Calculated properties

HSE06 predicts that Na2Cl3F6 [C2/c] has a magnitude of the largest Cl magnetic moment within atomic spheres of 0.19 Bohr magnetons.